Calculated properties

r2SCAN gives La3TiBi5 [P63/mcm] (r2SCAN structure) (remark: without dispersion, so weakly bound layers or chains may lie too far apart) a ρ₀λ product along a (constant mean free path approximation) of 63.4 ×10⁻¹⁶ Ω m², a ρ₀λ product along c (constant mean free path approximation) of 19.6 ×10⁻¹⁶ Ω m² and a ρλ product (constant mean free path, from the direction-averaged conductivity) of 36.3 ×10⁻¹⁶ Ω m².